Computed values

1. Al3B2As3Bi2 [#160], at 4 GPa: PBE theoretical band gap 0.00 eV
2. TiHfS4 [#119], (100) plane strained biaxially by +1.5%, remaining dimensions unchanged: HSEsol theoretical band gap 0.56 eV
3. FeMnLaGe2 [#119]: PBE (remark: doubtful) theoretical band gap 0.00 eV
4. KInClBr [P4mm]: GW (G0W0@PBE) theoretical band gap 4.01 eV